Calculated properties

Calculations on the etch step (*O)3SiF + HCl(g) → (*O)2SiClF + *OH (HCl breaking the Si-O back bond) on a-SiO$_2$ with a free-OH surface coverage of 1.4 groups/nm² (Si site with initial bond lengths Si-F 1.58 Å and Si-O 1.62, 1.64, 1.66 Å, breaking the 1.66 Å bond, 1.45 nm² cell) with transition-state theory on r2SCAN+rVV10 (remark: this method missed its lab check on barriers; one patch of a glass that a learned potential made; one site of one small amorphous model; the surface is metastable, as it has a lower form) yield a common logarithm of the rate in s⁻¹ per empty site for crossing the barrier from the gas at 1 Torr and 25 °C of -6.7, a common logarithm of the rate in s⁻¹ per empty site for crossing the barrier from the gas at 1 Torr and 250 °C of -2.9, a common logarithm of the rate in s⁻¹ per empty site for crossing the barrier from the gas at 1 Torr and 600 °C of -0.8, a log₁₀ of the surface reaction rate constant k (s⁻¹) from the adsorbed state at 25 °C of -2.2, a log₁₀ of the surface reaction rate constant k (s⁻¹) from the adsorbed state at 250 °C of 3.7 and a log₁₀ of the surface reaction rate constant k (s⁻¹) from the adsorbed state at 600 °C of 6.7.
With HISS, we obtain for a vacancy of O in monoclinic HfO2 (space group P21/c) (on the O site with 4 Hf neighbours at a mean 2.20 Å, net spin 1 μB at charge -1 and 2 μB at charge -2) (remark: the spin is unsure) a mass-weighted atomic displacement between the relaxed -1 and -2 charge states of 2.34 amu^½ Å and a ΔR$_{max}$ between charge states -1 and -2 of 0.17 Å.
Calculations on Si–Si bond breaking by HF attack on Si(SiH$_3$)F$_2$-SiH$_3$ in water (cluster model for Si) (2 extra explicit H2O, [etchant] = 1 M, associative pathway) with ωB97M-V/C-PCM//B3LYP-D4 (remark: this method missed its lab check) yield a complexation free energy at 25 °C (reactant complex minus separated reactants) of 29.4 kJ mol⁻¹, a G(TS1) − G(separated reactants) for Si–F bond formation with H transfer at 25 °C of 40.4 kJ mol⁻¹, a Gibbs free energy change for forming the intermediate adduct from the separated reactants at 25 °C of 43.9 kJ mol⁻¹, a ΔG‡ measured from the separated reactants at 25 °C (TS2: Si–Si scission and H transfer) of 107.9 kJ mol⁻¹ and a product-complex free energy at 25 °C, referenced to the free reactants of -98.9 kJ mol⁻¹.
Calculations on the reaction PhPO3H2 → C6H6O3P* + H* (by C-H scission; PhPO3H2 = phenylphosphonic acid) on bare Cu(111) (0.88 nm² cell) with rev-vdW-DF2//r2SCAN+rVV10 (remark: r2SCAN+rVV10 missed its lab check on barriers) yield a ΔE‡ (from the adsorbed state) of 1.80 eV and a transition-state energy relative to the separated reactants of 0.73 eV.
Calculations on nitrogen substituting for oxygen in amorphous indium gallium zinc oxide (In:Ga:Zn = 5:1:3) (parent site O, CN = 4: Zn (2.06 Å), In (2.09, 2.12, 2.46 Å)) with r2SCAN (remark: a learned potential made the glass; not checked against measurements, and a related check on crystals missed; one site in one model) yield a (+/-) charge transition level above the VBM of 0.57 eV.
Calculations on the reaction Si-O + NH3 → Si-NH2 + H-O of one molecule with one Si-O bond in glassy Si$_4$O$_5$N$_2$ (at one 1.67 Å bond picked for a low transition state and for a low product, with the attacked Si bonded to 3 O and 1 N, and the leaving O to 2 Si at an angle of 91° to the bond, at the transition state) with r2SCAN+rVV10 (remark: a learned potential made the glass; the highest of 2 saddles) yield a net Bader charge of the silicon atom under attack of 3.20 e, a leaving O Bader charge of -1.49 e, a Bader charge of the molecule-derived N of -1.57 e and an AIM charge on the hydrogen atom being transferred of 0.55 e.
Calculations on the gas-phase dissociative ionization e⁻ + OtBu → Me2CO⁺ + CH3 + 2 e⁻ (parent molecule: tert-butoxyl radical) with PBE0-D3(BJ)//ωB97X-D3(BJ) (remark: not checked against measurements) yield a thermochemical threshold E$_{th}$(0 K) of 9.60 eV.
With ωB97M-V//r2SCAN+rVV10, we obtain for the reaction Al* + 3 F* + NH3(g) → Al vacancy + AlF3(NH3)(g) at a top Al atom (originally bonded to 5 F) on α-AlF3(11-20) (1.39 nm² cell) (remark: not checked against measurements) a ΔE$_{rxn}$ per atom removed (overall reaction) of 2.26 eV.
Calculations on an O atom (bonded to 2 Ga and 2 Zn at 1.88 to 2.07 Å) in non-crystalline InGaZnO$_4$ (defect-free, melt-quenched sample 4) with LAK on r2SCAN geometries (remark: such values missed their lab check; a learned potential made the glass) yield a NQCC C_Q for ¹⁷O of 3.82 MHz.
With HSE06 on r2SCAN+rVV10 geometries, we obtain for wurtzite GaN with Zn on 25% of the cation sites and Zr on 25% of the cation sites (stress-free, one quasi-random Ga24Zn12Zr12N48 cell) (remark: this method missed its lab check) a theoretical VBM–CBM gap (counting any defect levels) of 2.61 eV.
Calculations on ordered C-for-Si substitution (1 per 16 Si sites) in Si (space group Fd-3m) (F-43m Si$_{15}$C cell, zero net charge, (111)[11-2] shear deformation with all other strains free to relax) with r2SCAN yield a true shear stress τ at γ = 1.4% of 0.88 GPa, a true shear stress τ at γ = 3.5% of 2.13 GPa, a true shear stress τ at γ = 7% of 3.97 GPa, a true shear stress τ at γ = 10.5% of 5.54 GPa, a true shear stress τ at γ = 14% of 6.64 GPa and a true shear stress τ at γ = 17.5% of 7.49 GPa.
With r2SCAN, we obtain for a Ga atom (bonded to 4 O; 3.83 Å from the defect) at an O vacancy (charge 0; the missing O was bonded to 2 In, 1 Ga and 1 Zn; nearest metals In at 1.4 Å, Ga at 1.6 Å, In at 2.5 Å, Zn at 2.6 Å and Ga at 3.7 Å) in amorphous InGaZnO_x (In/Ga/Zn molar ratio 1/3/2) (remark: such values missed their lab check; a learned potential made the glass) a C_Q(⁷¹Ga) of 17.9 MHz and an electric field gradient asymmetry parameter of 0.46.
Calculations on Al(CH3CH(CH2)CH3)2(CH3CH(CH3)O) adsorbed on Al-terminated Al3Ti(110) with rev-vdW-DF2 (remark: some starts fell apart, so it may be short-lived) yield a minimum Al-Al bond length between adsorbate and surface of 2.99 Å, a shortest adsorbate-to-substrate Al–Ti bond distance of 3.19 Å, a shortest adsorbate-to-substrate O–Al bond distance of 1.86 Å, a d_Al–C of the adsorbed species of 2.02 Å, a maximum C-C bond length within the adsorbate of 1.54 Å and a d_Al–O of the adsorbed species of 1.90 Å.
With scalar-relativistic Hartree-Fock, we obtain for the S + Os system (two neutral atoms in free space) (lowest state found, head-on (180° c.m. scattering), c.m. energies) (remark: not checked against measurements) a minimum internuclear distance at a collision energy of 300 eV of 0.824 Å, a minimum internuclear distance at a collision energy of 1000 eV of 0.587 Å and a minimum internuclear distance at a collision energy of 3000 eV of 0.4141 Å.
Calculations on the gas-phase dissociative ionization e⁻ + AlHMeCl → AlHMe⁺ + Cl + 2 e⁻ with B2GP-PLYP-D3(BJ)//ωB97X-D3(BJ) (remark: not checked against measurements) yield a thermochemical threshold E$_{th}$(0 K) of 11.71 eV.
With r2SCAN+rVV10//rev-vdW-DF2, we obtain for the reaction Mo(PhEt)2(g) + 8 N2H4(g) → Mo(s) + 16 HCN(g) + 18 H2(g) (PhEt: ethylbenzene) (remark: this method missed its lab check, putting depositions too far uphill) an electronic energy of reaction of 22.49 eV, a free energy of reaction, ΔG$_r$, at 200 °C and a partial pressure of 1 bar for each gas of 0.52 eV, a free energy of reaction, ΔG$_r$, at 300 °C and a partial pressure of 1 bar for each gas of -3.02 eV and a free energy of reaction, ΔG$_r$, at 400 °C and a partial pressure of 1 bar for each gas of -6.61 eV.